Simulation summary

CsRuP4O12 in P21
functional: DFT-r2SCAN
magnetisation: 0.045 T

ScCo2B2C in #139
functional: DFT-r2SCAN
remark: metallic, and in good metals electrons carry most of the heat
bulk over shear modulus: 2.21
longitudinal sound speed: 7.87 km/s
transverse sound speed: 4.18 km/s
mean sound speed: 4.67 km/s
Debye temperature: 647 K
minimum lattice thermal conductivity: 2.0 W/(m K)